Simulation summary

Compound & Space group & Case & Theory & Remark & Result \\
\hline
Cu8O7 & I-4m2 & - & DFT-r2SCAN & - & density of states within about 0.4 eV of the Fermi level 0.265 states/eV per atom; spin polarisation near the Fermi level -41.88 %; largest spin moment on one atom 0.625 μB \\
molybdenum triselenide (MoSe3) & Cmcm & - & r2SCAN+rVV10 & - & density of states within about 0.4 eV of the Fermi level 0.526 states/eV per atom; shear modulus (Hill average) 25.74 GPa; Young's modulus (Hill average) 63.47 GPa; Poisson's ratio (Hill average) 0.233 \\
Ta3CN2 & P-6m2 & - & DFT-r2SCAN & - & density of states within about 0.4 eV of the Fermi level 0.365 states/eV per atom \\
Ca12GaAu15 & R-3 & - & DFT-PBEsol & - & density of states within about 0.4 eV of the Fermi level 0.450 states/eV per atom \\
Ti3SnC & C2/m & Ta_Ti center (site 2 of 2), 1/18 substitution & GAM & - & density of states within about 0.4 eV of the Fermi level 0.912 states/eV per atom \\
Co2AlSi & P2_1 & - & r2SCAN+rVV10 & - & density of states within about 0.4 eV of the Fermi level 0.371 states/eV per atom; spin polarisation near the Fermi level -22.70 %; largest spin moment on one atom 0.649 μB \\
MgScIr4Ga2 & P4/mmm & neutral V_Mg center, calculated in a cell of 32 atoms & HISS & - & density of states within about 0.4 eV of the Fermi level 0.208 states/eV per atom \\
Ba6IrPt2 & R-3 & - & DFT-HSE06 & - & density of states within about 0.4 eV of the Fermi level 0.549 states/eV per atom \\
Ca2AuCu3Ge4 & P-4m2 & - & DFT-PBEsol & - & density of states within about 0.4 eV of the Fermi level 0.377 states/eV per atom \\
Zr2Nb2WC5 & Cm & Ti_Zr center (site 2 of 2), 1/6 substitution & r2SCAN+SOC & - & density of states within about 0.4 eV of the Fermi level 0.305 states/eV per atom \\
Pt2Sn3 & P6_3/mmc & Rh_Pt center, 8.33% Rh-doped & DFT-r2SCAN & doubtful & density of states within about 0.4 eV of the Fermi level 0.279 states/eV per atom \\
AlB2-type manganese diboride & - & Mg_Mn center, 1/8 substitution & rVV10 & - & density of states within about 0.4 eV of the Fermi level 0.308 states/eV per atom; spin polarisation near the Fermi level 10.58 %; net spin moment of the cell 3.698 μB; largest spin moment on one atom 2.606 μB \\
body-centered cubic gold & - & - & HISS & - & density of states within about 0.4 eV of the Fermi level 0.218 states/eV per atom \\
AgCu4F8 & C2/m & - & r2SCAN+rVV10 & - & density of states within about 0.4 eV of the Fermi level 0.368 states/eV per atom; spin polarisation near the Fermi level -100 %; largest spin moment on one atom 0.626 μB \\
Y3InN & Pm-3m & - & DFT-HSE06 & - & density of states within about 0.4 eV of the Fermi level 0.352 states/eV per atom \\
ordered Ge1.5Si3.5C & P3m1 & - & DFT-r2SCAN & - & density of states within about 0.4 eV of the Fermi level 0.090 states/eV per atom \\
ordered Ta0.375Nb0.625N & P3m1 & - & DFT (LDA) & - & density of states within about 0.4 eV of the Fermi level 0.138 states/eV per atom \\
MoPd2Ge3 & Pmc2_1 & neutral Mo_Pd center (5-fold site), calculated in a cell of 24 atoms & MS0 & - & density of states within about 0.4 eV of the Fermi level 0.394 states/eV per atom \\
Sc4BiAsSe2 & P2/m & - & DFT (LDA) & - & density of states within about 0.4 eV of the Fermi level 0.467 states/eV per atom \\
RuAl5 & I4/mcm & neutral Al_i center, calculated in a cell of 24 atoms & DFT-HSE06 & - & density of states within about 0.4 eV of the Fermi level 0.323 states/eV per atom \\
iridium(VI) oxide (IrO3) & R-3c & neutral V_Ir center, calculated in a cell of 32 atoms & DFT-PBEsol & - & density of states within about 0.4 eV of the Fermi level 0.478 states/eV per atom \\
Pt6Pd4Si5 & C2 & Ni_Pt center (site 5 of 6), 1/12 substitution & HSE03 & - & density of states within about 0.4 eV of the Fermi level 0.298 states/eV per atom \\
RuIr3Co3 & P6_3/m & neutral V_Co center, calculated in a cell of 28 atoms & DFT-r2SCAN & - & density of states within about 0.4 eV of the Fermi level 1.086 states/eV per atom; spin polarisation near the Fermi level 1.24 %; net spin moment of the cell 26.81 μB; largest spin moment on one atom 2.012 μB \\
HfZr2PtAu2Al3 & Amm2 & - & DFT-HSE06 & - & density of states within about 0.4 eV of the Fermi level 0.287 states/eV per atom \\
HfZrMoGe2 & Cmmm & - & DFT-r2SCAN & - & density of states within about 0.4 eV of the Fermi level 0.324 states/eV per atom; energy of mixing from Hf2MoGe2 and Zr2MoGe2 in the P4/mbm structure 0.273 meV/atom \\
Mg5RhAg & P4/mmm & - & AM05 & - & density of states within about 0.4 eV of the Fermi level 0.409 states/eV per atom \\
δ-Al3Ni2 & - & As_Ni center, 1/18 substitution & N12 & - & density of states within about 0.4 eV of the Fermi level 0.256 states/eV per atom \\
LaZnSn & P6_3/mmc & Hf_La center (site 1 of 2), 1/12 substitution & HSEsol & - & density of states within about 0.4 eV of the Fermi level 0.240 states/eV per atom \\
Ti3Sn & Pm-3m & Ce_Ti center, 1/24 substitution & HSE12s & - & density of states within about 0.4 eV of the Fermi level 0.921 states/eV per atom \\
Ca2Cu3ZnGa4 & P-4m2 & - & HSE12s & - & density of states within about 0.4 eV of the Fermi level 0.336 states/eV per atom \\
La3PbC & R-3m & - & r2SCAN+SOC & - & density of states within about 0.4 eV of the Fermi level 0.515 states/eV per atom \\
C15 ThOs2 & - & Y_Th center, 12.5% Y-doped & DFT-PBEsol & - & density of states within about 0.4 eV of the Fermi level 0.928 states/eV per atom \\